First-principles data

Crystal  Case  Theory  Remark  Result
V_O + 2H defect close to the interface of HfO2/SiO2 on Si0.75Ge0.25(001) strained to match Si  1.3 Å into the amorphous SiO2 from interface 1, the upper (001) face of Si0.75Ge0.25 against SiO2  HSE06  one site in one model; the passivant doesn't stay bonded at the defect; its depth differs with its charge; this method missed its lab check  a_iso (29Si, atom with the most spin, q = +1) -459.8 MHz
Si substituting for C close to the interface between SiO2 and 4H-SiC(11-20)  6.8 Å into the 4H-SiC from interface 1, at a site bonded to 4 Si  HSE06  one site in one model; this method missed its lab check  a_iso (29Si, atom with the most spin, q = +2) -4.3 MHz
O vacancy with added H and OH near the interface of HfO2/SiO2 on Si(001)  0.1 Å into the amorphous SiO2 from interface 1, the upper (001) face of Si against SiO2  HSE06  one site in one model; this method missed its lab check  a_iso (29Si, atom with the most spin, q = +1) -184.1 MHz
regular Si-Si bond with 2 added Cl atoms near the nitrided SiO2/Si(001) interface  1.2 Å into the Si from interface 1  HSE06  one site in one model; this method missed its lab check  a_iso (29Si, atom with the most spin, q = +1) -142.1 MHz
silicon vacancy close to the Si(001)/Si4O5N2 interface  3.4 Å into the Si from interface 1, at a site bonded to 4 Si  HSE06  one site in one model; this method missed its lab check  a_iso (29Si, atom with the most spin, q = -1) -325.0 MHz
Si dangling bond (backed by two Si and one Ge) with N in place of the Si near the interface of SiO2 on Si0.5Ge0.5(001) strained to Si  0.8 Å into the Si0.5Ge0.5 from interface 2  HSE06  one site in one model; this method missed its lab check  a_iso (29Si, atom with the most spin, q = -1) -276.1 MHz
near-interface Hf_Si in the HfO2/Si(001) system  2.7 Å into the Si from interface 2, the lower (001) face of Si against HfO2, at a site bonded to 4 Si  HSE06  one site in one model; this method missed its lab check  a_iso (29Si, atom with the most spin, q = +1) -69.5 MHz
interstitial O near the interface of SiO2 on Si0.75Ge0.25(001) strained to Si  1.8 Å into the Si0.75Ge0.25 from interface 1, bonded to 2 Si at charge 0, bonded to 2 Si at charge -2  HSE06  one site in one model; its rebonding leaves an atom further out short of a bond; its depth differs with its charge; this method missed its lab check  a_iso (29Si, atom with the most spin, q = -1) -434.4 MHz
an N vacancy near the interface of SiO2 on the polar faces of Al0.25Ga0.75N  0.7 Å into the Al0.25Ga0.75N from interface 2, the N face, (000-1), of Al0.25Ga0.75N against SiO2, at a site bonded to 1 Al + 2 Ga + 1 Si  HSE06  one site in one model; the defect moves or rebonds away from this site; its rebonding leaves an atom further out short of a bond; this method missed its lab check  a_iso (29Si, atom with the most spin, q = +2) -974.9 MHz
interstitial O near the interface of Hf0.5Zr0.5O2/SiO2 on Si(001)  0.1 Å into the Si from interface 4, the lower (001) face of Si against SiO2, bonded to 2 Si at charge 0, bonded to 2 Si at charge -2  HSE06  one site in one model; the defect moves or rebonds away from this site; this method missed its lab check  a_iso (29Si, atom with the most spin, q = -1) -276.9 MHz